crystal, space group, case, theory, remark, result
tetragonal Cu3AsS4, -, "Cu-site Ga (GaCu) (site 1 of 2), site fraction 1/12", r2SCAN+D4, -, density of states within about 0.4 eV of the Fermi energy 0.261 states/eV per atom
Zn7Se2Te5, Cm, "Bi substituting for Te (site 1 of 5), 1 in 15", PBEsol, -, substitutional energy 1.87 eV
MgSi2O5, Cmcm, -, r2SCAN+D3(BJ)-ATM, -, calculated Eg 5.21 eV
Cd2SeS, Cmmm, -, PBEsol, -, bulk modulus 52 GPa
ZnInSn, F-43m, -, r2SCAN, -, unit cell dimension a 6.614 Å
Al2CuNi(110) surface, Fm-3m, 4.1 Å slab, PBEsol, -, surface energy σ 1.49 J/m²
SiC, P3m1, "Na substituting for Si (site 3 of 5), 1 in 35", r2SCAN+D3(BJ), -, net μ_spin per cell 3 μ_B; maximum site-projected spin moment 0.393 μ_B
RhTeS2(11-20) surface, R-3m, 10.6 Å slab, PBEsol, -, calculated Eg 0.00 eV
In4CdSb4S(11-20) surface, R3m, 9.1 Å slab, SG4, -, electron affinity (EA) 3.70 eV
Sr2As3P3, Cm, -, r2SCAN, -, power reflection coefficient at 589 nm 34.88 %; 589 nm refractive index 3.735; optical extinction coefficient at a wavelength of 589 nm 0.723; 193 nm refractive index 1.734; optical extinction coefficient at a wavelength of 193 nm 2.318
In5YLa4, P4/mmm, -, r2SCAN+SOC, -, calculated Eg 0.00 eV
SnAg5, C2/m, -, TPSS, -, formation energy from the elements -0.04 eV/atom
WAlN2, P3m1, "neutral W-on-Al antisite (site 1 of 2), 32-atom cell, from the pure elements", optB86b-vdW, doubtful: it includes the strain energy of another functional's geometry, formation energy 2.81 eV
MoW4Ta5, P4/mmm, -, PET-OMAD-S (machine-learned potential), -, Hill-averaged shear modulus GH 58.32 GPa; E_Hill 161.3 GPa; C11 310.1 GPa; C12 188.3 GPa; C13 188.3 GPa; C33 312.7 GPa
SnIn2GeTe4, P2/m, "neutral Ge vacancy (VGe), simulation box of 32 atoms", HISS, -, density of states within about 0.4 eV of the Fermi energy 0.314 states/eV per atom
CsHF, C2/m, "F-site Cl (ClF), site fraction 1/8", SCAN+rVV10, doubtful: it includes the strain energy of another functional's geometry, substitutional energy 1.60 eV
SnCu6O8, Fm-3m, -, r2SCAN, -, unit cell dimension a 9.132 Å
BaNiO2, Cmcm, "Ir substituting for Ni, 12.5% Ir", r2SCAN, -, unit cell dimension a 5.712 Å; unit-cell edge length b 9.275 Å; unit-cell parameter c 4.795 Å; mean dopant–neighbour distance over the 4 closest atoms 2.048 Å; relative change in mean atomic volume 1.237 %
SnAg2GeSi2P6, P1, -, PBEsol, -, mean atomic volume 20.7 Å^3/atom
YO2, C2/m, "(010) surface, 5.6 Å film", PBEsol, -, surface energy σ 1.45 J/m²
Zn2STe, P3m1, "neutral Te vacancy (VTe) (site 2 of 4), simulation box of 48 atoms", PBEsol, -, average outward relaxation of the first-neighbor shell around the defect -0.635 Å; largest host-atom relaxation distance 0.923 Å
TiMg7H16, Fm-3m, "neutral native Mg interstitial (Mg_i), simulation box of 24 atoms", PBEsol, -, density of states within about 0.4 eV of the Fermi energy 0.099 states/eV per atom; net μ_spin per cell 0.000 μ_B; maximum site-projected spin moment 0.000 μ_B
GeSiO4, P21/c, -, AM05, doubtful: it includes the strain energy of another functional's geometry, formation energy from the elements -2.10 eV/atom
RuV5Ge2, P-4m2, "Ru-site Pd (Pd_Ru), site fraction 1/4", HSE06, -, substitutional energy 1.23 eV